DFT results

r2SCAN meta-GGA run on RhLiZnGa (space group Pm) finished: unit cell dimension a = 4.936 angstrom, length of lattice vector b = 4.203 angstrom, lattice constant c = 5.318 angstrom, theoretical density = 7.426 g cm⁻³, mean nearest-neighbor separation = 2.476 angstrom, β (conventional cell) = 96.84 degrees
r²SCAN+D3(BJ) run on InBi₄Se₇ (space group P-3m1, no. 164), biaxially strained by -2% in the (0001) plane finished: unit cell dimension a = 4.066 angstrom, lattice constant c = 23.34 angstrom, theoretical density = 7.472 g cm⁻³, mean nearest-neighbor separation = 2.866 angstrom, shortest Bi nearest-neighbour distance = 2.834 angstrom, distance from bismuth to the furthest atom in its first coordination sphere = 3.094 angstrom
r2SCAN meta-GGA run on MgAg₂TeSe₄ (space group Imma, no. 74), biaxially strained by +1% in the (010) plane finished: unit cell dimension a = 7.999 angstrom, length of lattice vector b = 7.940 angstrom, lattice constant c = 11.38 angstrom, theoretical density = 6.280 g cm⁻³, mean nearest-neighbor separation = 2.788 angstrom, shortest Se nearest-neighbour distance = 2.757 angstrom
r2SCAN meta-GGA run on TiV6Mn2 (space group C2/m) finished: unit cell dimension a = 9.482 angstrom, length of lattice vector b = 2.914 angstrom, lattice constant c = 8.948 angstrom, theoretical density = 6.658 g cm⁻³, mean nearest-neighbor separation = 2.477 angstrom, β (conventional cell) = 110.8 degrees
r2SCAN meta-GGA run on Ge6Si3C (space group I-4m2) finished: unit cell dimension a = 3.808 angstrom, lattice constant c = 27.04 angstrom, theoretical density = 4.506 g cm⁻³, mean nearest-neighbor separation = 2.310 angstrom
r2SCAN meta-GGA run on Hf3NiN (space group Cmcm) finished: unit cell dimension a = 3.263 angstrom, length of lattice vector b = 10.97 angstrom, lattice constant c = 8.648 angstrom, theoretical density = 13.05 g cm⁻³, mean nearest-neighbor separation = 2.330 angstrom
r2SCAN meta-GGA run on Sc₄GeSe₃ (space group Cmmm, no. 65) finished: unit cell dimension a = 7.777 angstrom, length of lattice vector b = 10.97 angstrom, lattice constant c = 3.867 angstrom, theoretical density = 4.925 g cm⁻³, mean nearest-neighbor separation = 2.700 angstrom
r²SCAN+D3(BJ) run on Zr2SnTiTe8 (space group C2/m), +1.5% biaxial strain in the (001) plane finished: unit cell dimension a = 14.11 angstrom, length of lattice vector b = 8.156 angstrom, lattice constant c = 8.180 angstrom, theoretical density = 5.941 g cm⁻³, mean nearest-neighbor separation = 2.851 angstrom, shortest Ti nearest-neighbour distance = 2.794 angstrom
DFT (PBEsol) run on CoPd₃ (space group R-3m, no. 166), under an applied pressure of 5 GPa finished: unit cell dimension a = 2.678 angstrom, lattice constant c = 25.85 angstrom, theoretical density = 11.74 g cm⁻³, mean nearest-neighbor separation = 2.582 angstrom, shortest Co nearest-neighbour distance = 2.550 angstrom, distance from cobalt to the furthest atom in its first coordination sphere = 2.678 angstrom
r²SCAN+rVV10 run on CrTe₅ (space group Cmcm, no. 63) finished: unit cell dimension a = 3.861 angstrom, length of lattice vector b = 14.13 angstrom, lattice constant c = 13.93 angstrom, theoretical density = 6.031 g cm⁻³, mean nearest-neighbor separation = 2.807 angstrom
HSE06 hybrid DFT run on Na2ZnSiSe4 (space group I-4), at 6 GPa finished: unit cell dimension a = 6.664 angstrom, lattice constant c = 7.825 angstrom, theoretical density = 4.352 g cm⁻³, mean nearest-neighbor separation = 2.406 angstrom, shortest Na nearest-neighbour distance = 2.705 angstrom, distance from sodium to the furthest atom in its first coordination sphere = 2.955 angstrom
r2SCAN meta-GGA run on Pd₂AuTl (space group P4₂/mmc, no. 131) finished: unit cell dimension a = 6.753 angstrom, lattice constant c = 6.122 angstrom, theoretical density = 14.61 g cm⁻³, mean nearest-neighbor separation = 2.830 angstrom, shortest Au nearest-neighbour distance = 2.824 angstrom, distance from gold to the furthest atom in its first coordination sphere = 3.376 angstrom